compound  symmetry  system  theory  remark  change in relaxed cleavage energy per helium atom (energy of segregation from the crystal to the cleaved surface, negative means embrittlement) [eV]  relative change in relaxed work of separation with respect to the pure crystal [%]  relaxed W_sep (total for the two surfaces) [J m-2]
Ir  Fm-3m  (111) cleavage with He occupying interstitial sites on the fracture plane, He coverage 3.91 atoms nm⁻² or 1 per 4 primitive 1×1 cells, no net cell charge, cleavage through a 2.22 Å interlayer gap  RPBE on rescaled r2SCAN geometries  not checked against measurements  -6.51  -96.2  0.159